Calculated properties

r²SCAN gives the (100) surface of TiNi2Si2 (space group P4/nmm) (7.1 Å film) an electron work function of 4.44 eV.